{"compound": "tetragonal Li8PNH2", "space_group": "I-4, No. 82", "method": "PBEsol", "formation enthalpy [eV/atom]": -0.46}
{"compound": "Zr3SeS5", "system": "two-dimensional (2D) nanosheet", "method": "PBE", "remark": "doubtful: it includes the strain energy of another functional's geometry", "formation enthalpy [eV/atom]": -1.55}
{"compound": "monoclinic Ni8Al4Bi3Sb", "space_group": "Cm, No. 8", "method": "optB88-vdW", "formation enthalpy [eV/atom]": -0.15}
{"compound": "monoclinic SnPtSe4", "space_group": "P2/m, No. 10", "method": "PBE+D3(BJ)", "formation enthalpy [eV/atom]": -0.39}
{"compound": "rhombohedral InGa3O6", "space_group": "R3, No. 146", "method": "LDA", "remark": "doubtful: it includes the strain energy of another functional's geometry", "formation enthalpy [eV/atom]": -2.07}
{"compound": "rhombohedral Pb5SSe2Te2", "space_group": "R3m, No. 160", "method": "PBEsol", "formation enthalpy [eV/atom]": -0.47}
{"compound": "BiSbS3", "system": "two-dimensional (2D) nanosheet", "method": "PBEsol", "formation enthalpy [eV/atom]": -0.32}
{"compound": "monoclinic Sn2GeSi", "space_group": "Cm, No. 8", "method": "revPBE", "formation enthalpy [eV/atom]": 0.26}
{"compound": "cubic Lu4MgHgS8", "space_group": "F-43m, No. 216", "method": "PBE+D3(BJ)", "formation enthalpy [eV/atom]": -1.86}
{"compound": "Al4TeSSe2", "space_group": "P3m1", "method": "LDA+SOC", "formation enthalpy [eV/atom]": -0.62}
{"compound": "monoclinic SnSi3O8", "space_group": "C2, No. 5", "method": "r2SCAN", "formation enthalpy [eV/atom]": -2.61}
{"compound": "tetragonal Hg3SeTe2", "space_group": "I-4m2, No. 119", "method": "r2SCAN", "formation enthalpy [eV/atom]": -0.20}